Calculated properties

Calculations on SrCa2As2 (P-3m1) (on the lattice of SrCa2P2) with HSE yield a theoretical VBM–CBM gap of 2.19 eV.
Calculations on zinc-blende CdS (+4.5% shear strain between [001] and [110]) with r²SCAN yield an average nearest-neighbor distance of 2.541 Å, a smallest first-neighbour distance of cadmium of 2.541 Å and a first-shell Cd bond distance (max.) of 2.552 Å.
Calculations on trigonal CaAg2Se2 (P-3m1) with HSEsol yield a theoretical VBM–CBM gap of 1.44 eV.
With HSE, we obtain for Y2PtCu (P4/mmm) an elastic stiffness constant C13 of 66.39 GPa, an elastic stiffness constant C33 of 144.1 GPa, an elastic stiffness constant C44 of 39.85 GPa, a Hill-averaged Poisson ratio of 0.316, a polycrystalline longitudinal elastic wave velocity vl of 4.089 km s⁻¹ and a polycrystalline shear wave velocity of 2.120 km s⁻¹.
With BEEF-vdW, we obtain for tetragonal SrCo2In2 (I4/mmm) (on the lattice of SrIr2In2) a magnetic moment of 0.45 Bohr magnetons per atom.
Calculations on cubic AlNbO4 (F-43m) with r²SCAN yield a theoretical VBM–CBM gap of 5.45 eV.
With GGA-PBEsol, we obtain for V4InC2Sb (P-6m2) an E_form of -0.39 eV/atom.
With WC, we obtain for monoclinic Li2LuYSe4 (P2/m) an E_form of -1.71 eV/atom.
Calculations on cubic NbAgCu4 (F-43m) (on the lattice of NbRuCu4) with MS-B86bl yield a D(E) averaged from about 0.2 eV below to about 0.2 eV above EF of 0.405 states/eV per atom.
With HSE, we obtain for cubic V2MoCr (F-43m) (-1.5% biaxial strain in the (001) plane) a theoretical VBM–CBM gap of 0.00 eV.
With optPBE-vdW, we obtain for hexagonal Ni6SnSb (P-6m2) an E_form of -0.13 eV/atom.
With HSE, we obtain for orthorhombic MoIrGeSi (Cmmm) an E_form of -0.24 eV/atom.
Calculations on cubic Y6LuScO2 (Fm-3m) with GGA-PBEsol yield a V/N of 22.4 A^3/atom.
Calculations on NaLiMgSe2 (I-4m2) with GW (G0W0@HSE06) yield a theoretical VBM–CBM gap of 3.66 eV.
With LDA, we obtain for orthorhombic FeZnAl (Fmm2) a D(E) averaged from about 0.4 eV below to about 0.4 eV above EF of 0.803 states/eV per atom, a spin polarization around the Fermi energy of -34.42 % and a maximum atom-resolved spin moment of 0.414 μ_B.
Calculations on cubic SrCd3O4 (Pm-3m) with HSE yield an E_form of -1.44 eV/atom.
With r²SCAN, we obtain for ScZnAsO (P4/nmm) a D_calc of 5.388 g cm⁻³, an average nearest-neighbor distance of 2.317 Å, a cell parameter a of 3.786 Å, a unit cell dimension c of 8.653 Å and a mean bond length between the Sc site and its 4 nearest neighbours of 2.115 Å.
With HSE12s, we obtain for trigonal TiMo3N4 (P-3m1) (remark: doubtful: the average over energy may be far from the value at the Fermi level itself, and can even change the other way) a D(E) averaged from about 0.2 eV below to about 0.2 eV above EF of 0.314 states/eV per atom.
With r²SCAN, we obtain for beta-TeO3 a frequency of the lowest Γ-point optical mode (negative values denote imaginary frequencies) of 228.8 1/cm, a Tr(κL)/3 at 300 K of 60.37 W/(m K), a lattice thermal conductivity perpendicular to the c axis at 300 K of 51.37 W/(m K), a c-axis phonon thermal conductivity κph at T = 300 K of 78.38 W/(m K) and an isotopically pure lattice thermal conductivity κ_pure at 300 K, averaged over x, y and z of 62.70 W/(m K).
Calculations on Ti3Ru3IrRh2Al3 (Imm2) with HSE yield a theoretical VBM–CBM gap of 0.54 eV.
Calculations on trigonal PbV2O6 (P-31m) with HSE yield a V/N of 12.7 A^3/atom.
With GFN1-xTB (tight binding), we obtain for Ge5Si3 (Cm) (+1% biaxial strain in the (010) plane) a theoretical VBM–CBM gap of 0.26 eV.
Calculations on trigonal Ta4Ga2CN (P-3m1) (on the lattice of Ta4Al2CN) with r²SCAN yield a phonon-limited basal-plane resistivity at 300 K of 18.50 micro-ohm cm, a phonon-limited resistivity along the c axis at 300 K of 102.1 micro-ohm cm, an electron-phonon coupling constant λ of 0.393 and an electronic MFP λe (T = 300 K) of 7.127 nm.
With PET-OMAD-S (machine-learned potential), we obtain for Cd3InGa2P3Se3 (Cm) an E_form of -0.40 eV/atom.
With GGA-PBEsol, we obtain for tetragonal MgHgSi2P4 (I-4) a mean long-wavelength refractive index of 3.347.
With LDA, we obtain for tetragonal MgIrZn2 (I4/mmm) a D(E) averaged from about 0.2 eV below to about 0.2 eV above EF of 0.336 states/eV per atom and a mean Fermi speed of 7.088 10⁵ m/s.
With r²SCAN, we obtain for monoclinic KAgZn3O4 (Cm) (+1.6% biaxial strain in the (010) plane) a strain energy of 3.315 meV/atom and a mean biaxial stress (tension positive) of 2.437 GPa.
Calculations on hexagonal MgRhGa (P-62m) with GGA-PBEsol yield a frequency of the lowest Γ-point optical mode (negative values denote imaginary frequencies) of 77.95 1/cm.
With LAK, we obtain for hexagonal LaAgCuIn3 (P-6m2) (remark: doubtful: it includes the strain energy of another functional's geometry) an E_form of -0.27 eV/atom.
Calculations on orthorhombic FeRuB2 (Imm2) with r²SCAN yield a B0 of 292 GPa.
With HSE, we obtain for In3AlP2As2 (P3m1) a theoretical Eg^dir of 1.140 eV.
With PET-OMAD-S+D3(BJ) (machine-learned potential), we obtain for CsSnCl3 (Pnma) a G_Hill of 10.16 GPa, an E_VRH of 26.27 GPa, a maximum zone-centre phonon frequency ω_max of the modelled cell of 275.4 1/cm, a Hill-averaged Poisson ratio of 0.293, a polycrystalline longitudinal elastic wave velocity vl of 2.910 km s⁻¹ and a polycrystalline shear wave velocity of 1.574 km s⁻¹.